crystal & case & functional & remark & result \\
\hline
low quartz (silicon dioxide) & interstitial F (Fᵢ), total spin moment of 0 μB in the +1 charge state and 1 μB in the 0 charge state, with a metastable structure in the +1 charge state & HISS & the same atoms are lower as another defect & ΔQ (+1/0) 6.99 amu^½ Å; largest atomic displacement between the +1 and 0 charge states 0.90 Å \\
a-HfO₂ (6.7 F/nm²) & surface Hf atom (bonded to 3 O, 3 F and H, and to C and Zn of the adsorbate; 2.6 Å below the adsorbate-free surface's top heavy atom) beside intact adsorbed ZnEt2, surface concentration Γ = 0.84 nm⁻² & r2SCAN+rVV10 & one small patch, and a learned potential made the glass; the surface is metastable, as it has a lower form; a bond of the surface opens & surface–adsorbate Hf–Zn bond length 2.94 Å \\